First-principles data

monoclinic At2H4MgO2 (No. 12) by r²SCAN => lattice parameter a 8.669 angstrom, b 9.365 angstrom, lattice parameter c 4.362 angstrom
Sn2PtSe6 (P-31m), Br substituting for Se, 1 in 18 by HSE => calculated largest energy gap near the Fermi level 1.054 eV, calculated energy of the lowest unoccupied state relative to the highest occupied state 0.000 eV